Calculated properties

Ta<sub>3</sub>Mo<sub>2</sub>WN<sub>6</sub> (P3, no. 143) by DFT (PBE) (remark: doubtful: the average over energy may be far from the value at the Fermi level itself, and can even change the other way) → average DOS within approximately ±0.4 eV of the Fermi level 0.470 states/eV per atom
RuO<sub>2</sub> (P4<sub>2</sub>/mnm, no. 136) by DFT (PBE) (remark: doubtful: the average over energy may be far from the value at the Fermi level itself, and can even change the other way) → average DOS within approximately ±0.4 eV of the Fermi level 0.684 states/eV per atom